First-principles data

formula	theory	remark	result
one Ni atom on free-standing pristine monolayer 1T-HfS2	RPBE on r²SCAN+rVV10 geometries	the same calculation in r2SCAN+rVV10 missed its lab check	binding energy (at its deepest site, against the free atom, positive if bound) 3.65 eV; energy relative to the free atom (at the transition state for passing through) -1.15 eV
one Al atom on free-standing monolayer h-BN with a six-atom hole (one ring)	rev-vdW-DF2 on r²SCAN+rVV10 geometries	the same calculation in r2SCAN+rVV10 missed its lab check	binding energy (at its deepest site, against the free atom, positive if bound) 5.38 eV; energy relative to an adatom on the pristine sheet (at its deepest site) -5.06 eV